Calculated properties

| formula | space group | system | functional | result | lab value |
|---|---|---|---|---|---|
| Ba₂SiSe₅ | Cm | - | MS-B86bl | calculated lowest direct bandgap 1.588 eV | - |
| Nb2W3Al | R-3m | on the lattice of Nb2V3Al | PBEsol | resistivity ρ at 300 K 13.4 μΩ·cm | - |
| ScRbTe₂ | R3̄m | under uniaxial strain of -0.5% in the [11̄00] direction | PBEsol | volume 32.7 Å^3/atom | - |
| NiCo₂Mo₃ | P6̄m2 | - | SevenNet-0 (machine-learned potential) | E_f 0.06 eV atom⁻¹ | - |
| HfO2 | Pca21 | - | HSE06 | calculated band gap 6.05 eV | HfO2 (phase not stated): band gap 6.0 eV (gate oxide) |
| Ga₂Ag₂Se₃Te | C2 | - | r²SCAN | volume 26.3 Å^3/atom | - |
| GaAuLaBa | F4̄3m | - | SCAN | calculated band gap 0.00 eV | - |
| Al₉Nb₂Ti | Fmmm | under 10 GPa | r²SCAN | volume 14.7 Å^3/atom | - |